Calculated properties

- hydroxylated monoclinic HfO2(-111) surface (2.3 terminal OH/nm², 2.3 bridging OH/nm²), surface Hf atom (bonded to 5 O, and to O of the adsorbate; 1.5 Å below the adsorbate-free surface's top heavy atom) beside intact adsorbed MeCHO, adsorbate coverage of 0.76 per nm²: r2SCAN ΔSCF on r2SCAN+rVV10 geometries (remark: its lab check passed, but had no case like this; its calibration, in a metal, may not carry over; a bond of the surface opens; less sure for a transition metal in a compound) core-level Hf 4f7/2 binding energy (from the vacuum level of the adsorbate-free surface, calibrated to one measured line) 21.22 eV